Simulation summary

Compound  Space group  Case  Theory  Remark  Result
amorphous InGaZnO4 cooled from the melt at 270 K/ps  -  O atom (bonded to 2 In, 1 Ga and 1 Zn; 3.29 Å from the defect) at an O vacancy with one H 2.3 Å away (charge -1; as H on metal; the missing O was bonded to 2 In and 2 Zn; the metals nearest to the vacant site are Zn at 1.6 Å, In at 1.8 Å, Zn at 1.9 Å, In at 2.3 Å and Ga at 3.4 Å)  HSE06 on r2SCAN geometries  such values missed their lab check; a learned potential made the glass; it may ionize in a larger cell; metals trap two of the electrons, and in HSE06 such forms are almost never as stable as charge +1  ¹⁷O QCC (C_Q) -2.13 MHz
N on O's site in a stack of monoclinic HfO2(010) between TiN(001) electrodes with 7.5 more O per nm²  -  4.5 Å from the electrode's outer plane at interface 1, in the monoclinic HfO2, at a site bonded to 3 Hf, 9.4×10¹³ per cm²  HSE06 hybrid DFT  one site in one model; far spins add noise; not checked against measurements  defect formation energy for electrons exchanged with the electrode Fermi level, with respect to N2 and O2 molecules 4.06 eV
Al(N(CH3)2)Cp* → Al(N(CH3)2)* + Cp* on Al/Ir-terminated IrAl(110) (* = adsorbed)  -  -  harmonic transition-state theory on optB88-vdW//rev-vdW-DF2  the same calculation in rev-vdW-DF2 missed its lab check on barriers; an adsorbate's ring lies on the surface, and has nearly left its metal  log10 of the forward rate constant in s⁻¹ at 200 °C 10.0; log10 of the forward rate constant in s⁻¹ at 300 °C 10.6; log10 of the forward rate constant in s⁻¹ at 400 °C 11.1
zinc-blende gallium monoarsenide  -  H interstitial neighboring antisite Ga on the As sublattice, most stable geometry for each charge state  r2SCAN meta-GGA  the spin is unsure; one charge would lose its carrier to a band  charge-state transition level (0/+1) referenced to the VBM -0.04 eV; d(ET − EV)/dp, +1/0 level -11 meV/GPa; pressure coefficient of EC − ε(+1/0) 122 meV/GPa
rhombohedral Bi2Te3  R-3m  interstitial Mo  HSE06 hybrid DFT  a lower state may be missing; spin-orbit coupling matters here, and is left out; a less sure level; less sure for a partly filled d or f shell; this method missed its lab check  charge-state transition level (+1/+3) referenced to the VBM 0.83 eV; charge-state transition level (+1/+3) under the CBM 0.03 eV; charge-state transition level (0/+1) referenced to the VBM 0.84 eV; charge-state transition level (0/+1) under the CBM 0.03 eV
cubic CdSe (cadmium(II) selenide)  F-43m, no. 216  stretched along [110], otherwise unconstrained  r2SCAN meta-GGA  this method missed its lab check  ideal tensile strength σ_ideal at the first Cauchy stress maximum 5.09 GPa; normalised ideal strength σid/E 0.117
wurtzite-structured Zn0.67Mg0.33O(0001) thin film with titanium-terminated TiB2(0001) top and bottom electrodes shorted together  -  8 cation monolayers (ML), ordered zigzag-chain arrangement of the rarer cation, AlB2-type TiB2 lattice-matched to the film by strain, one domain  r2SCAN+rVV10  not checked against measurements  principal strain ε_min of the electrode constrained to the film lattice (negative if compressive) -7.3 %; first principal strain ε1 of the electrode lattice-matched to the film (tension positive) -7.2 %
bare TiN(100)  -  Cl atom (bonded to Ti of the surface) of the adsorbed product of the step TaCl5 → TaCl4* + Cl*, coverage 0.86 per nm²  r2SCAN on r2SCAN+rVV10 geometries  the product may have lower forms  Bader atomic charge q(Cl) in the electronic ground state -0.67 e; Bader charge on Cl in the core-hole state, including the charge of the hole -0.01 e; adsorbate's uptake of Bader electrons in response to core ionisation (overstates the charge transfer) 0.51
amorphous SiO2 with 1.4 × 10¹⁴ free OH groups/cm²  -  etch step (*O)3Si(OH) + HCl(g) → (*O)2SiCl(OH) + *OH (HCl breaking the Si-O back bond), surface Si with pre-reaction bonds to O of 1.62, 1.63, 1.65 and 1.66 Å, of which the 1.66 Å one breaks, lateral cell area 1.45 nm²  transition-state theory on rev-vdW-DF2//r2SCAN+rVV10  r2SCAN+rVV10 missed its lab check on barriers; one patch of a glass that a learned potential made; one site of one small amorphous model; the surface is metastable, as it has a lower form  log10(r/s⁻¹) for barrier crossing per vacant site from the gas at 1 Torr and 25 °C -6.5; log10(r/s⁻¹) for barrier crossing per vacant site from the gas at 1 Torr and 250 °C -2.7; log10(r/s⁻¹) for barrier crossing per vacant site from the gas at 1 Torr and 600 °C -0.6; decadic logarithm of the barrier-crossing rate constant in s⁻¹ from the adsorbed state at 25 °C -2.1; decadic logarithm of the barrier-crossing rate constant in s⁻¹ from the adsorbed state at 250 °C 4.1; decadic logarithm of the barrier-crossing rate constant in s⁻¹ from the adsorbed state at 600 °C 7.4
HCOOH* → HCO* + OH* on Ru(10-15) precovered with 8.9 O atoms/nm²  -  supercell area of 1.35 nm²  r2SCAN+rVV10//rev-vdW-DF2  the same calculation in rev-vdW-DF2 missed its lab check on clean surfaces' barriers; the layer rearranges into a higher form than its reference, and a lower one may exist; the barrier may be too high, as the path starts above the reactants' lowest state; the search may have missed a lower arrangement of the layer  reverse reaction barrier with respect to separately adsorbed products 1.07 eV
HF-loaded (6.0 per nm²) AlN(0001) with 75 % F coverage relative to top-layer Al  -  1.00 nm² supercell  HSE06//r2SCAN+rVV10  a rebuilt layer, which a real surface needn't reach; the polar slab has an unscreened field  surface-modification-induced change in vacuum level relative to the electrostatic potential at the slab center -0.23 eV
H2 on the Si-terminated PtSi(011) surface (axes b < a < c) with a precoverage of 5.1 H per nm²  -  supercell area of 1.58 nm²  RPBE//rev-vdW-DF2  the same calculation in rev-vdW-DF2 missed its lab check on clean surfaces; an adsorbed state may be short-lived  adsorption energy difference from the bare surface (positive if weaker) 0.01 eV
surface step CHC(O)CHCC* + O* → CCCHC(C)O* + OH* on the (100) face of rhodium  -  -  RPBE//rev-vdW-DF2  -  activation energy Ea (reference: reactants adsorbed separately) 0.65 eV
pristine β-Si3N4(0001)  -  surface Si atom (bonded to 3 N, and to C of the adsorbate; 0.2 Å below the adsorbate-free surface's top heavy atom) beside reacted Ta(NMe2)5 (split into C8H23N4Ta (on N and Si), H (on N) and C2H6N (on Si)), surface coverage 0.67 nm⁻²  r2SCAN ΔSCF on r2SCAN+rVV10 geometries  its lab check passed, but had no case like this; the surface is metastable, as it has a lower form; other products may be lower  Si 2p3/2 binding energy (referenced to the vacuum level of the adsorbate-free surface, calibrated to one measured line) 106.23 eV; Si 2p3/2 relative binding energy (substrate line set to zero) -0.58 eV; initial-state term of ΔEB(Si 2p3/2) relative to the substrate line -0.51 eV; final-state (screening) contribution to the Si 2p3/2 binding energy shift from the substrate line -0.07 eV
bilayer of a-Al2O3 on top of a-In3GaZn2O8  -  In atom (bonded to 4 O at 2.06 to 2.35 Å and 1 C at 2.17 Å; bonded to the added C; 0.8 Å into the amorphous In3GaZn2O8 from the interface) at C on O's site with added H (charge +5; 0.7 Å into the amorphous In3GaZn2O8 from the interface) in a stack  HSE06 ΔSCF  atoms' shifts narrowly missed their lab check; one small model of the interface; includes a wider rearrangement of the stack; an unsure alignment; atoms move off their sites  In 3d core-level shift relative to the same atom in the defect-free structure 0.47 eV
CCC* dissociation into C2* and C* on the Al/Ru-terminated RuAl(110) surface  -  -  RPBE//rev-vdW-DF2  not checked against measurements  energy change of the surface reaction, each species adsorbed on its own -0.20 eV